First-principles data

PW91 gives the Mg_Si defect (site 1 of 8) in monoclinic GeSi4 in #8 (1 of 24 replaced) (remark: doubtful: the moment doesn't fit the electron count, so bands are partly filled on this k-mesh) a net spin magnetization integrated over the cell of 0.873 μB and a maximum spin magnetic moment on a single atom of 0.055 μB.
r2SCAN+D3(BJ) predicts that the neutral V_Br defect (next to 1 Ge) in monoclinic Cs2Ge2Br3I3 in #8 (30 atoms per supercell) (remark: doubtful: the moment doesn't fit the electron count, so bands are partly filled on this k-mesh) has a net spin magnetization integrated over the cell of 0.823 μB and a maximum spin magnetic moment on a single atom of 0.091 μB.
PBE+D3(BJ) predicts that C substituting for N (site 1 of 2) in AsPN2F4 in Cm (1 in 6) has a net spin magnetization integrated over the cell of 1 μB and a maximum spin magnetic moment on a single atom of 0.381 μB.
PBE+D3(BJ) predicts that Bi substituting for S in Ag4SSe in Amm2 (1 in 4) (remark: doubtful) has a net spin magnetization integrated over the cell of 0.111 μB and a maximum spin magnetic moment on a single atom of 0.038 μB.
DFT-PBE predicts that the Ag_Mn defect in monoclinic MnK2Te2 in #15 (1 of 6 replaced) has a net spin magnetization integrated over the cell of 24 μB and a maximum spin magnetic moment on a single atom of 4.163 μB.
DFT-PBE predicts that the neutral V_Ti defect (6-fold site) in tetragonal Ti2SrBaO6 in #99 (30 atoms per supercell) (remark: doubtful: the moment doesn't fit the electron count, so bands are partly filled on this k-mesh) has a net spin magnetization integrated over the cell of 3.875 μB and a maximum spin magnetic moment on a single atom of 0.446 μB.
DFT-PBEsol gives the neutral V_Sc defect (site 1 of 2) in orthorhombic Al3InSc2N6 in #38 (24 atoms per supercell) (remark: doubtful: the moment doesn't fit the electron count, so bands are partly filled on this k-mesh) a net spin magnetization integrated over the cell of 1.742 μB and a maximum spin magnetic moment on a single atom of 0.542 μB.
DFT-PBE predicts that a neutral Ge-on-Te antisite in α-GeTe in R3m (32-atom cell) (remark: doubtful) has a net spin magnetization integrated over the cell of 0.245 μB and a maximum spin magnetic moment on a single atom of 0.019 μB.